First-principles data

r2SCAN run on GaCuMn in Imma finished: ρ = 7.53 g/cm^3, decomposition energy (negative if stable) = 28 meV atom⁻¹, E_coh per atom = 3.48 eV/atom, N(EF) = 0.28 per eV per atom
r2SCAN run on Ta3CoB3 in Cmcm (remark: the magnetic order is undecided) finished: largest atomic magnetic moment = 0.58 μ_B, magnetisation μ0M = 0.00 T, magnitude of the spin polarisation of the Fermi-level density of states = 0.00 %, energy of the lowest non-ferromagnetic order relative to the ferromagnetic state = -2 meV per magnetic atom
r2SCAN run on RuAl3O6 in P2/c finished: ρ = 5.10 g/cm^3, decomposition energy (negative if stable) = 77 meV atom⁻¹, E_coh per atom = 6.08 eV/atom
r2SCAN run on Ti2GeO2 in P1 finished: ρ = 5.47 g/cm^3, decomposition energy (negative if stable) = 97 meV atom⁻¹, E_coh per atom = 5.98 eV/atom, N(EF) = 0.31 per eV per atom
r2SCAN+rVV10 run on KP3I4 in P21/c finished: mean atomic volume = 36.1 A^3/atom
r2SCAN+rVV10 run on Au5SbS4 in R3 finished: heat of formation = 0.02 eV/atom
r2SCAN+rVV10 run on BiInNb3 in I4/mmm finished: largest atomic magnetic moment = 0.17 μ_B, magnetisation μ0M = 0.00 T, magnitude of the spin polarisation of the Fermi-level density of states = 0.00 %, energy of the lowest non-ferromagnetic order relative to the ferromagnetic state = -5 meV per magnetic atom
r2SCAN run on PdB in P63/mmc finished: heat of formation = -0.04 eV/atom